KTbCl4 [P4/nbm, #125], (211) slab, against: Si by HSE06, as a correction to r²SCAN+rVV10 (remark: about 0.4 eV less on a face of like energy; 4f levels left out) → IP (HSE06) 8.04 eV, EA (HSE06) 3.24 eV
Rb3Rh2I9 [R-3c, #167], (01-12) slab by HSE06, as a correction to r²SCAN+rVV10 (remark: about 0.7 eV less on a face of like energy) → IP (HSE06) 6.26 eV, EA (HSE06) 4.34 eV
LaBi3O9 [P-31m, #162], (0001) slab by HSE06, as a correction to r²SCAN+rVV10 → IP (HSE06) 10.04 eV, HSE06 electron affinity of the most stable surface 8.22 eV
AlSn2I3Cl4 [P-3, #147], (0001) slab by HSE06, with the vacuum from r²SCAN+rVV10 → IP (HSE06) 7.15 eV, HSE06 electron affinity of the most stable surface 5.08 eV
γ-manganese(II) selenide, (10-10) slab by HSE06, as a correction to r²SCAN+rVV10 (remark: about 0.3 eV less on a face of like energy) → IP (HSE06) 6.95 eV, EA (HSE06) 3.62 eV
LiMgGeS3 [P-31m, #162], (0001) slab, against: water by HSE06, as a correction to r²SCAN+rVV10 → IP (HSE06) 4.69 eV, EA (HSE06) 1.50 eV
CsRbAgNbS4 [C2/c, #15], (010) slab, against: InP by HSE06, as a correction to r²SCAN+rVV10 (remark: about 0.4 eV more on a face of like energy) → IP (HSE06) 5.04 eV, EA (HSE06) 1.88 eV
In6IrO12 [R-3], (0001) surface by HSE06, as a correction to r²SCAN+rVV10 → IP (HSE06) 7.49 eV, HSE06 electron affinity of the most stable surface 5.61 eV
NaNbO3 [R3c], (11-20) surface, against: InP by HSE06, as a correction to r²SCAN+rVV10 (remark: a learned potential puts a cut that couldn't be used 0.18 J/m² lower) → IP (HSE06) 7.87 eV, EA (HSE06) 3.55 eV
CaSnF6 [P-31c, #163], (11-20) slab, against: CdTe by HSE06, as a correction to r²SCAN+rVV10 (remark: about 0.8 eV more on a face of like energy) → IP (HSE06) 11.80 eV, EA (HSE06) 4.00 eV
Cs2Cu2TiSnO6 [P2_1/m, #11], (001) slab by HSE06, as a correction to r²SCAN+rVV10 → IP (HSE06) 3.67 eV, HSE06 electron affinity of the most stable surface 1.14 eV
Sr2Ni2ScO4Cl2F [Cmcm, #63], (010) slab, against: Si by HSE06, as a correction to r²SCAN+rVV10 → IP (HSE06) 5.75 eV, EA (HSE06) 1.43 eV